Q: What does PET-OMAD-S (machine-learned potential) give for Cu$_{6}$PbWTe$_{8}$ (space group F$\bar{4}$3m)?
A: The softest optical mode frequency at q = 0 (negative if unstable) is 30.28 cm⁻¹.

Q: What does MACE-MPA-0 (machine-learned potential) give for CoPdCu (space group Imm2)?
A: The softest optical mode frequency at q = 0 (negative if unstable) is 127.7 cm⁻¹.

Task: estimate the EAM (force field) result for W$_{3}$Co$_{3}$Pt$_{2}$ (space group Pmm2).
Answer: softest optical mode frequency at q = 0 (negative if unstable) 52.71 cm⁻¹

Task: estimate the DFT (PBEsol) result for FeNi2Ag (space group P4/mmm).
Answer: softest optical mode frequency at q = 0 (negative if unstable) 111.6 cm⁻¹

Task: estimate the DFT (PBEsol) result for TiTa$_{4}$Mn$_{5}$ (space group P4/mmm).
Answer: softest optical mode frequency at q = 0 (negative if unstable) 49.26 cm⁻¹

Q: What does PET-OMat-S (machine-learned potential) give for CsRbCdFeH$_{6}$ (space group P3m1)?
A: The softest optical mode frequency at q = 0 (negative if unstable) is 53.66 cm⁻¹.

Q: What does PET-OMAD-S (machine-learned potential) give for CoRh$_{2}$Se$_{2}$O$_{2}$ (space group Imma)?
A: The softest optical mode frequency at q = 0 (negative if unstable) is 74.74 cm⁻¹.

Task: estimate the DFT (PBEsol) result for BaBi2S6 (space group P-31m).
Answer: softest optical mode frequency at q = 0 (negative if unstable) 15.87 cm⁻¹

Q: What does PET-OMat-S (machine-learned potential) give for ZnSnBi2 (space group P4/mmm)?
A: The softest optical mode frequency at q = 0 (negative if unstable) is 27.82 cm⁻¹.

Task: estimate the hybrid DFT (HSE06) result for Zr3MnAl3Si2 (space group P-62m).
Answer: softest optical mode frequency at q = 0 (negative if unstable) 152.2 cm⁻¹

Task: estimate the SevenNet-0 (machine-learned potential) result for In$_{4}$Bi$_{2}$SeS (space group I$\bar{4}$m2).
Answer: softest optical mode frequency at q = 0 (negative if unstable) -81.05 cm⁻¹

Task: estimate the PET-MAD-S 1.6 (machine-learned potential) result for Na$_{3}$PSe$_{4}$ (space group Pmn2$_{1}$).
Answer: softest optical mode frequency at q = 0 (negative if unstable) 15.51 cm⁻¹

Q: What does PET-OMat-S (machine-learned potential) give for NbAu (space group P4/mmm)?
A: The softest optical mode frequency at q = 0 (negative if unstable) is 119.6 cm⁻¹.

Task: estimate the MACE-MPA-0 (machine-learned potential) result for Ni$_{2}$AgCuAl$_{6}$ (space group P3m1).
Answer: softest optical mode frequency at q = 0 (negative if unstable) 82.24 cm⁻¹

Task: estimate the MACE-MPA-0 (machine-learned potential) result for Ca$_{2}$CdO$_{3}$ (space group Immm).
Answer: softest optical mode frequency at q = 0 (negative if unstable) 114.6 cm⁻¹

Q: What does DFT (PBEsol) give for KO (space group P6$_{3}$/mmc)?
A: The softest optical mode frequency at q = 0 (negative if unstable) is 80.42 cm⁻¹, the one-third of the trace of the high-frequency dielectric tensor is 2.668, the long-wavelength refractive index n$_{∞}$ averaged over polarisation directions is 1.633 and the double refraction (n$_{e}$ − n$_{o}$) is 0.057.